Computed values

## amorphous mixed oxide of indium, gallium and zinc in the atomic proportions 4:1:1, Ga atom (bonded to 4 O; 3.88 Å from the defect) at interstitial H (charge -1; as a hydroxyl; nearest metals Zn at 2.4 Å, In at 2.6 Å, In at 2.7 Å, In at 3.0 Å and In at 3.3 Å)
LAK on r²SCAN geometries results
remark: such values missed their lab check; a learned potential made the glass; metals trap two of the electrons, and in HSE06 such forms are almost never as stable as charge +1; includes a lasting rearrangement of the glass
⁷¹Ga quadrupolar coupling constant C_Q: 36.0 MHz

## V_O with NH added, near the amorphous HfO2/amorphous SiO2 interface, 1.2 Å into the amorphous HfO2 from interface 1
HISS results
remark: one site in one model; a metastable level in HSE06; the passivant doesn't stay bonded at the defect; includes a wider rearrangement of the stack; its depth differs with its charge; the same calculation in HSE06 missed its lab check
(+2/+1) charge transition level above the a-HfO2 VBM: 3.07 eV

## diffusion of the W self-interstitial along the (103)[010] symmetric tilt grain boundary in C11b WSi2
r2SCAN results
remark: not checked against measurements
segregation energy relative to the same defect in bulk WSi2 (negative = favourable): -3.30 eV

## reaction Ni(iPr-dad)2* → Ni(CH3CH(CH3)NCHCHNC(CH3)CH3)(iPr-dad)* + H* on Al/Ni-terminated NiAl(110) precovered with 7.3 CH3 per nm², 1.64 nm² cell, iPr-dad: 1,4-diisopropyl-1,4-diazabutadiene
harmonic transition-state theory on RPBE//rev-vdW-DF2 results
remark: the barrier may be too high, as the path starts above the reactants' lowest state; may be too fast, as any rise to the separated fragments isn't counted; the reactant is unbound in this method, so this means little
log10(k1/s⁻¹), forward step, T = 200 °C: -12.9
log10(k1/s⁻¹), forward step, T = 300 °C: -8.5
log10(k1/s⁻¹), forward step, T = 400 °C: -5.5